formula; system; theory; remark; result
O at the coincidence interface of Ir(111) with N-terminated TiN(111); most stable site, one solute atom per 1.02 nm², matched at 16:13 surface cells, rotated by 13.9°, TiN strained by 0.8% and 0.8%; r2SCAN; an idealized interface, with no sites tried inside the TiN; "smallest O-Ir spacing around the O solute 1.97 Å; smallest O-N spacing around the O solute 2.57 Å; Bader charge of solute O -0.85 e; oxygen solute atomic volume from Voronoi analysis 15.0 Å³"
O at the coincidence interface of Ir(111) with O-terminated α-quartz SiO2(0001); most stable site, one solute atom per 0.83 nm², matched at 13:4 surface cells, rotated by 13.9°, SiO2 strained by -0.4% and -0.4%; r2SCAN; "an idealized interface, with no sites tried inside the SiO2; the partner has distorted"; "smallest O-Ir spacing around the O solute 1.95 Å; solute-to-nearest-O distance for the O solute 2.54 Å; Bader charge of solute O -0.86 e; oxygen solute atomic volume from Voronoi analysis 11.9 Å³"